formula  space group  system  theory  remark  zero-phonon line for hole capture in charge state -1 [eV]  Franck-Condon shift dFC for capture of a hole by a center of charge -1 [eV]  mean phonon energy Eph for capture of a hole by the -1 charge state [meV]  S (Huang–Rhys, lower bound) for h⁺ capture at q = -1  classical nonradiative hole-trapping barrier (defect charge -1 before capture) [eV]  emission peak energy for radiative hole capture in charge state -1 [eV]
4H-SiC  P63mc  In on C's site, on the 2b site with 4 Si neighbours at a mean 1.88 Å  HSE  not checked against measurements  2.05  0.34  82  4.1  2.17  1.71